First-principles data

r2SCAN molecular dynamics gives one impact of a neutral 25 eV Ar atom on F-passivated 2×1 Si(100) surface with each dimer atom capped by a single F (incident along the normal, aimed at a point 0.1 Å from the highest atom, which is F, on a line that passes 0.11 Å from F 1.5 Å above the top and 0.60 Å from Si at the top, slab at 0 K, depths below the host's highest atom, negative above it) (remark: one trajectory, not a mean) a gain in potential energy (at 1.2 fs) of -0.01 eV, a gain in potential energy (at 7.1 fs) of 0.14 eV, a gain in potential energy (at 13.1 fs) of 2.06 eV, a gain in potential energy (at 19.9 fs) of 10.45 eV, a gain in potential energy (at 21.6 fs) of 11.56 eV and a gain in potential energy (at 47 fs) of 6.08 eV.
r2SCAN molecular dynamics gives one impact of a neutral 8 eV He atom on clean (100) surface of tungsten (incident along the normal, on a line that passes 1.08 Å from W at the top and 1.44 Å from W 1.5 Å below the top, slab at 0 K, depths below the host's highest atom, negative above it) (remark: one trajectory, not a mean) a gain in potential energy (at 0.7 fs) of 0.03 eV, a gain in potential energy (at 4 fs) of 0.10 eV, a gain in potential energy (at 7.3 fs) of 0.29 eV, a gain in potential energy (at 10.7 fs) of 1.12 eV, a gain in potential energy (at 14.7 fs) of 4.54 eV and a gain in potential energy (at 19.2 fs) of 2.85 eV.